DFT results

Formula; Space group; System; Functional; Remark; Result
tetragonal perovskite PbTiO3; -; point defect Mn_i; DD-RSH-CAM; -; "distance from the Mn atom to its nearest neighbour, O (charge +7) 1.83 Å; distance from the Mn atom to its nearest neighbour, O (charge +3) 1.85 Å; distance from the Mn atom to its nearest neighbour, O (charge +2) 1.86 Å; distance from the Mn atom to its nearest neighbour, O (charge +1) 1.86 Å"
rhombohedral BaTiO3; -; point defect Mn_Ti; r2SCAN; -; "distance from the Mn atom to its nearest neighbour, O (charge +2) 1.72 Å; displacement of the Mn atom from the lattice site (charge +2) 0.13 Å; distance from the Mn atom to its nearest neighbour, O (charge -2) 2.11 Å; displacement of the Mn atom from the lattice site (charge -2) 0.08 Å"
ferroelectric LiNbO3; R3c; Mn on Li's site; r2SCAN; this charge state isn't settled; "distance from the Mn atom to its nearest neighbour, O (charge +3) 1.90 Å; displacement of the Mn atom from the lattice site (charge +3) 0.20 Å; distance from the Mn atom to its nearest neighbour, O (charge +2) 1.93 Å; displacement of the Mn atom from the lattice site (charge +2) 0.13 Å; distance from the Mn atom to its nearest neighbour, O (charge +1) 2.05 Å; displacement of the Mn atom from the lattice site (charge +1) 0.03 Å"
HfO2; P42/nmc; Mn on Hf's site; DD-RSH-CAM; this charge state isn't settled; "distance from the Mn atom to its nearest neighbour, O (charge +2) 1.70 Å; displacement of the Mn atom from the lattice site (charge +2) 0.50 Å; distance from the Mn atom to its nearest neighbour, O (charge 0) 1.86 Å; displacement of the Mn atom from the lattice site (charge 0) 0.39 Å; distance from the Mn atom to its nearest neighbour, O (charge -1) 1.90 Å; displacement of the Mn atom from the lattice site (charge -1) 0.32 Å"